{"formula": "indium(I) bromide", "sg": "Fm-3m, #225", "xc": "r²SCAN", "total magnetic moment per atom [μB per atom]": 0.00}